Simulation summary

According to WC, tetragonal SnPb2CGe2 (I-4m2) has a calculated band gap of 0.00 eV.

At the DD-RSH-CAM level, orthorhombic KAuS (potassium gold sulfide) (Cmcm) shows a calculated band gap of 3.89 eV.

At the HISS level, TaNbBi2O10 (Amm2) shows a calculated band gap of 4.14 eV.

At the HSE level, orthorhombic Lu4CS2 (Cmmm) shows a calculated band gap of 0.00 eV.